When a neutral arsenic self-interstitial in CdCoAs (P4/nmm, No. 129) (simulation box of 24 atoms) is calculated with PBEsol, the mean density of states in a window of roughly ±0.4 eV centred on E$_F$ is 0.589 states/eV per atom, the spin polarization around the Fermi energy is -4.26 %, the total magnetization of the cell is 1.364 μ_B and the highest spin moment of any atom is 0.209 μ_B.
We ran HSE06@PBE on alpha-SnSe (Pnma) and found that its theoretical E$_{gap}$ is 1.03 eV. Measurements on SnSe (Pnma) find a band gap of 0.9 eV (orthorhombic).
When a two-dimensional (2D) nanosheet of lead tetrafluoride (I4/mmm, No. 139) (2L) is calculated with r2SCAN+rVV10, the theoretical minimum direct band gap is 3.055 eV.
When the (001) surface of monoclinic InGaO3 (C2/m) (17.7 Å film) is calculated with r2SCAN, the ionisation energy is 6.72 eV.